Computed values

Task: estimate the DFT (PBE) result for Li2SO4·H2O (space group P21).
Answer: formation energy -1.64 eV/atom
Experimentally, Li2SO4·H2O (P21) has a formation enthalpy of -414.2 kcal/mol for Li2SO4(H2O) (298 K).

Q: What does r2SCAN+U give for beta-Ni2As2O7 (space group C2/m)?
A: The formation energy is -1.38 eV/atom.

Q: What does r2SCAN+rVV10 give for Tl4CdTe3 (space group I4/mcm)?
A: The formation energy is -0.34 eV/atom.

Q: What does DFT (r2SCAN) give for CdPdF4 (space group P21/c)?
A: The formation energy is -1.93 eV/atom.

Q: What does DFT (r2SCAN) give for Sn2AlNaS6 (space group I-42d)?
A: The formation energy is -0.81 eV/atom.

Task: estimate the DFT (r2SCAN) result for ScTbSeS2 (space group Cmcm).
Answer: formation energy -2.20 eV/atom

Q: What does r2SCAN+D4 give for Bi2PtTi2 (space group P-3m1) (spin polarisation off)?
A: The formation energy is -0.20 eV/atom.

Q: What does DFT (PBE) give for In2SrAsP (space group P-3m1)?
A: The formation energy is -0.62 eV/atom.